At the MACE-MPA-0 (machine-learned potential) level, intermetallic MnCoNi in P3m1, trigonal (-1.5% isotropic strain within the (0001) plane) shows a total energy per atom referenced to zero strain of 5.409 meV atom⁻¹ and an avg. in-plane stress (+ = tension) of -5.657 GPa. At the PET-OMAD-S (machine-learned potential) level, AsIn2P in P-4m2, tetragonal (+1.2% isotropic strain within the (001) plane) shows a total energy per atom referenced to zero strain of 1.759 meV atom⁻¹ and an avg. in-plane stress (+ = tension) of 0.876 GPa.